According to PET-OMAD-S (machine-learned potential), Pb3Sn3S2Se4 (P-3m1) has a modulus of rigidity (Hill average) of 23.23 GPa, a Young's modulus (Voigt–Reuss–Hill average) of 60.73 GPa, an elastic stiffness coefficient c11 of 83.67 GPa, an elastic stiffness coefficient c12 of 29.17 GPa, an elastic stiffness coefficient c13 of 45.01 GPa and an elastic stiffness coefficient c33 of 66.25 GPa.
According to DFT-PBEsol, CrPb3SeTe3 (R3m) has a volume of 29.0 Å³/atom.
At the TPSS level, PtGa (P63/mmc) (in the PtSn lattice) shows a D(E) averaged from about 0.2 eV below to about 0.2 eV above E_F of 0.333 states/eV per atom and an average band velocity magnitude at E_F of 7.905 10⁵ m/s.
According to DFT-PBEsol, SmNi2P2 (Fmmm) ((001)-plane biaxial strain: +2%) has a volume of 14.4 Å³/atom.
At the HSE12 level, ordered Al0.75In0.25P0.75As0.25 (Pmm2) shows a calculated smallest valence-to-conduction band gap at the same k-point of 2.496 eV.
According to DFT-PBEsol, B2PAs (P-4m2) (-1.2% uniaxial strain along [100]) has a strain-induced change in total energy of 1.989 meV atom⁻¹ and a σ_uniaxial (tensile > 0) of -4.275 GPa.
According to GFN1-xTB (tight binding), Ga2N (R-3m) has a volume of 15.7 Å³/atom.
At the DFT (r2SCAN) level, Nb2Pt (I4/mcm) (P = 9 GPa) shows a unit-cell edge length a of 6.307 Å, a lattice parameter c of 5.148 Å, a crystallographic density D_x of 12.36 g/cc, an average nearest-neighbor distance ⟨d_NN⟩ of 2.666 Å, a shortest Nb–neighbor distance in the first coordination shell of 2.712 Å and a longest Nb bond length in the first coordination shell of 2.719 Å.